Calculated properties

SnSSe, sheet by DFT (PBE) -> lowest Γ-point phonon frequency excluding acoustic modes (imaginary reported as negative) -99.39 cm^-1
CdZnSnGeO6 in R3 by HSE06@PBE -> calculated bandgap energy 3.17 eV
AgCuAu2Sn2 in Cmcm, +2.4% biaxial strain in the (001) plane by RPBE -> DOS near EF (about ±0.4 eV) 0.376 states/eV per atom, mean in-plane stress (negative in compression) 1.729 GPa
trigonal HfPt2SeTe5 in P3m1 by PBE+D3(BJ) -> DOS near EF (about ±0.2 eV) 0.292 states/eV per atom
antifluorite sodium sulfide by DFT (PBE) -> calculated bandgap energy 2.54 eV
Mo2SiGe3 in Pm, at 5 GPa by DFT (r2SCAN) -> a 6.217 Å, unit-cell parameter b 3.396 Å, unit cell dimension c 8.472 Å, density 8.129 g cm⁻³, mean nearest-neighbour (NN) spacing 2.544 Å, smallest first-neighbour distance of germanium 2.474 Å
Hf2VSe6, two-dimensional (2D) nanosheet, +0.5% equibiaxial in-plane strain by DFT (PBE) -> mean nearest-neighbour (NN) spacing 2.608 Å, thickness between the outermost atoms 3.211 Å, smallest first-neighbour distance of vanadium 2.562 Å, first-shell V bond distance (max.) 2.571 Å
L12 TiRh3, at the lattice parameters of TiPd3 by DFT (PBEsol) -> mean nearest-neighbour (NN) spacing 2.736 Å, mean Rh-site bond distance (CN = 12) 2.736 Å